| Crystal | Space group | Case | Functional | Theoretical E<sub>gap</sub> [eV] |
|---|---|---|---|---|
| orthorhombic SrCa<sub>3</sub>Te<sub>2</sub>S<sub>2</sub> | Cmmm, No. 65 | -0.75% (001) biaxial strain | mBJ | 2.47 |